According to PBEsol, HgMgTe₂ (P6₃mc) (remark: doubtful: the gap is so narrow that the bands may be inverted) has an average electron effective mass of 0.03 mₑ.

According to PET-MAD-S 1.6 (machine-learned potential), ScSnN (P6̄m2) has a V/N of 17.2 Å^3/atom.

At the PBEsol+DMFT level, TaIrCo₄ (F4̄3m) (+1.5% biaxial strain in the (001) plane, other dimensions held) shows a largest persistent d-electron local moment in the paramagnet of 0.580 μ_B, a maximum equal-time d-shell moment of 1.540 μ_B and a quasi-particle mass in units of the bare band mass of 1.780.

At the PBEsol level, SnGeSe2 (R-3m) shows a V/N of 23.7 Å^3/atom.